DFT results

| crystal | symmetry | functional | remark | Zr2CrMn3–Hf2CrMn3 mixing energy (R-3m endmembers as reference) [meV atom⁻¹] |
|---|---|---|---|---|
| HfZrCrMn3 intermetallic | R3m, #160 | TM | doubtful: it includes the strain energy of another functional's geometry | 1.351 |